Simulation summary

## ordered GeSe$_{0.75}$S$_{0.25}$ in #2, interstitial Cu atom, alloy with ordered site occupancies
r²SCAN+rVV10 results
r$_{min}$(Cu–Ge), charge state q = +1: 2.33 Å